Simulation summary

Formula & Space group & System & Functional & Result \\
\hline
Ca2HgNP & P4/mmm & - & TM & density of states within about 0.2 eV of the Fermi level 0.205 states/eV per atom \\
rhombohedral Ge$_2$MnSe$_4$ & R$\bar{3}$m, No. 166 & P = 3 GPa & HSE06 & density of states within about 0.2 eV of the Fermi level 0.278 states/eV per atom; spin polarisation near the Fermi level 34.48 %; largest spin moment on one atom 4.210 μB \\